Computed values

According to RPBE//rev-vdW-DF2, the (101) surface of titanium monosilicide (TiSi) (space group Pnma) (outer planes as cut: Si/Si/TiSi/Ti at depths of 0.0/0.8/1.2/2.2 Å, axes: 6.5 × 3.6 × 5.0 Å) (remark: not checked against measurements) has a work function of 4.89 eV.
According to rev-vdW-DF2, the (101) surface of vanadium trialuminide (VAl3) (space group I4/mmm) (outer planes as cut: Al/V/Al/Al at depths of 0.0/0.9/1.7/2.6 Å, axes: 3.8 × 3.8 × 8.3 Å) (remark: not checked against measurements) has a work function of 4.64 eV.
According to RPBE//rev-vdW-DF2, the (001) surface of dinickel silicide (Ni2Si) (space group Pnma) (outer planes as cut: Si/Ni/Ni/Si at depths of 0.0/0.4/1.2/1.6 Å, axes: 5.0 × 3.7 × 7.0 Å) (remark: not checked against measurements) has a work function of 4.75 eV. In experiments on Ni2Si (Pnma), the work function is 4.9 eV.
At the optB88-vdW//rev-vdW-DF2 level, the (102) surface of RhSi (space group Pnma) (outer planes as cut: Rh/Si/RhSi/Si at depths of 0.0/0.6/0.9/1.3 Å, axes: 5.6 × 3.1 × 6.4 Å) (remark: not checked against measurements) shows a work function of 5.00 eV.
At the RPBE level, two layers of pseudomorphic Pt on Ru(0001) (remark: the added element's arrangement is assumed) shows a work function of 5.57 eV.
According to r²SCAN, cleavage through a sheet of Bi on Al sites in the (111) plane of aluminum (Al) (space group Fm-3m) (Bi at the cleaved surface after relaxation, Bi areal density 3.63 nm⁻², i.e. 1 per 4 in-plane primitive cells, uncharged cell, interlayer spacing 2.30 Å at the cut) has a work function (of the face with Bi) of 4.14 eV.
According to r2SCAN+rVV10 on rescaled PBEsol geometries, the (223) surface of cobalt disilicide (CoSi2) (CaF2 type, unreconstructed, vicinal of (111), intact Si-Co-Si terrace layer, 2nd lowest-energy edge (PBEsol, midpoint μ), min. CN = 5 at Si, stoichiometric) (remark: not checked against measurements) has a work function of 5.06 eV.
According to r2SCAN+rVV10//rev-vdW-DF2, the (210) surface of ruthenium monosilicide (RuSi) (space group Pm-3m) (outer planes as cut: Si/Ru/Si/Ru at depths of 0.0/0.7/1.3/2.0 Å) (remark: not checked against measurements) has a work function of 4.70 eV.